SrPt₂Ga₃ (P6/mmm, No. 191)
functional: HSE06
elastic modulus C33: 217.7 GPa
elastic modulus C44: 41.23 GPa
Poisson's ratio (Hill): 0.335
longitudinal wave velocity of the polycrystalline aggregate: 3.927 km/s
vt (polycrystal): 1.954 km/s
elastic-constant Debye temperature TD: 245.4 K